First-principles data

Crystal  System  Functional  Result
ZB GaN containing 8.33% beryllium and 8.33% tin (cation basis)  fully relaxed Ga40Be4Sn4N48 supercell, one special quasi-random structure  r2SCAN+rVV10  effective coordination of Ga atoms 4.0; mean bond length at Ga sites 1.945 Å; effective coordination of Sn atoms 4.0; mean bond length at Sn sites 2.047 Å; effective coordination of Be atoms 4.0; mean bond length at Be sites 1.816 Å
wurtzite GaN co-doped with Ca (25% of cation sites) and Nb (12.5% of cation sites)  fully relaxed Ga30Ca12Nb6N48 supercell, one special quasi-random structure  r2SCAN+rVV10  effective coordination of Ga atoms 3.7; mean bond length at Ga sites 1.959 Å; effective coordination of Nb atoms 3.9; mean bond length at Nb sites 1.956 Å; effective coordination of Ca atoms 3.9; mean bond length at Ca sites 2.270 Å